Calculated properties

ZnHgS2 (P3m1, #156) | DFT (PBEsol) | cell length a 3.948 angstrom | lattice parameter c 6.576 angstrom
face-centered cubic palladium | DFT (PBE) | cell length a 3.940 angstrom [measured: a = 3.89 Å (cubic)]